Simulation summary

HSE06 on r²SCAN geometries run on amorphous InGaZnO4, O atom (bonded to 3 In and 1 Zn; 2.52 Å from the defect) at an O vacancy holding one H (charge -1; as H on metal; the missing O was bonded to 2 In, 1 Ga and 1 Zn; nearest metals In at 2.1 Å, Ga at 2.1 Å, Zn at 2.2 Å, In at 2.3 Å and Zn at 3.3 Å) (remark: such values missed their lab check; a learned potential made the glass; it may ionize in a larger cell; metals trap two of the electrons, and in HSE06 such forms are almost never as stable as charge +1; the sign means little, as η is near 1) finished: C_Q(¹⁷O) = 1.20 MHz